Calculations on the protolytic elimination of HF from SiHF3 + H2 to form SiH2F2 in the gas phase with PBE0-D3(BJ)//ωB97X-D3(BJ) (remark: the same calculation in ωB97M-V missed its lab check on activation energies) yield a ΔH‡ (298 K, singlet path, vs. separated reactants) of 240.5 kJ mol⁻¹.